Simulation summary

compound & space group & case & functional & remark & result \\
\hline
Sc2SbSe & P-6m2 & (11-20) surface, 3.9 Å film & HSE06 & doubtful: it includes the strain energy of another functional's geometry & surface energy γ 0.58 J/m² \\
trigonal Au2 Ga2 Sc1 Y1 & P$\bar{3}$m1 & (11$\bar{2}$0) face, 8.8 Å film & HSE06 & - & E$_{vac}$ − E$_F$ 4.27 eV \\
tetragonal Au6 Mg1 & P4/mmm & lithium atom occupying a gold lattice site (LiAu) (8-fold site), 1 in 24 & r²SCAN & - & lattice parameter a 4.001 Å; c-axis lattice parameter 8.147 Å; average distance from the impurity site to the 8 nearest atoms 2.765 Å; lattice volume change on a per-atom basis -0.730 % \\
tetragonal Pb4 Se1 Sn1 Te4 & I4mm & (1 1 0) face, 9.5 Å film & HSE06 & - & conduction band minimum below the vacuum level 3.60 eV \\
triclinic S1 Se1 Y1 & P1 & - & r²SCAN & - & bulk modulus B$_0$ 68 GPa \\
Hf4NiPd7Sn4 & P-43m & - & HISS & - & atomic volume 17.2 Å³ per atom \\
cubic Ga2 Pd1 Ru1 & Fm$\bar{3}$m & - & PBEsol & without LO-TO splitting & top zone-centre optical mode 196 cm⁻¹ \\
tetragonal Na4 Np1 O5 & I4/m & nitrogen atom occupying an oxygen lattice site (NO) (6-fold site), 1 in 15 & PBEsol+U & doubtful & calculated widest DOS gap near the Fermi level E$_F$ 1.934 eV \\